Computed values

MoTa2O6 (P42/mnm, #136) by PBEsol -> lowest optical phonon at the zone centre (negative if imaginary) 67.33 cm⁻¹
Pd3Pt5 (P4/mmm, #123) by PBEsol -> lowest optical phonon at the zone centre (negative if imaginary) 43.13 cm⁻¹
WNb2TaC4 (R3m, #160) by PET-OMat-S (machine-learned potential) -> lowest optical phonon at the zone centre (negative if imaginary) 43.69 cm⁻¹
Sn2SrTe3 (Immm, #71) by PBEsol -> lowest optical phonon at the zone centre (negative if imaginary) 17.33 cm⁻¹
Pb2CdS3 (Imm2) by PET-MAD-S 1.6 (machine-learned potential) -> lowest optical phonon at the zone centre (negative if imaginary) 37.56 cm⁻¹
VTi2Si3 (Amm2, #38) by PET-OMat-S (machine-learned potential) -> lowest optical phonon at the zone centre (negative if imaginary) 147.6 cm⁻¹
Zn3Mg2S3Te2 (R3m, #160) by PBEsol -> lowest optical phonon at the zone centre (negative if imaginary) 27.34 cm⁻¹
Cu2NiCo (R3m, #160) by PET-OMat-S (machine-learned potential) -> lowest optical phonon at the zone centre (negative if imaginary) 87.61 cm⁻¹
NbTaTi (I4mm, #107) by PBEsol -> lowest optical phonon at the zone centre (negative if imaginary) 147.1 cm⁻¹
In6Ir4Sr (I-42m, #121) by PET-OMat-S (machine-learned potential) -> lowest optical phonon at the zone centre (negative if imaginary) 35.68 cm⁻¹
Al2Ir2La (P4/nmm, #129) by PBEsol -> lowest optical phonon at the zone centre (negative if imaginary) 44.18 cm⁻¹
Co4InO8 (F-43m) by PBEsol -> lowest optical phonon at the zone centre (negative if imaginary) 155.8 cm⁻¹
Ti5TaIn4 (P4/mmm) by PBEsol -> lowest optical phonon at the zone centre (negative if imaginary) 46.66 cm⁻¹
SnBa4P (P4/mmm, #123) by PBEsol -> lowest optical phonon at the zone centre (negative if imaginary) 35.85 cm⁻¹
Nb4TiGe3 (I4/mcm, #140) by PET-OMAD-S (machine-learned potential) -> lowest optical phonon at the zone centre (negative if imaginary) 95.76 cm⁻¹
Ag7Al3 (Pmm2) by PET-MAD-S 1.6 (machine-learned potential) -> lowest optical phonon at the zone centre (negative if imaginary) 28.23 cm⁻¹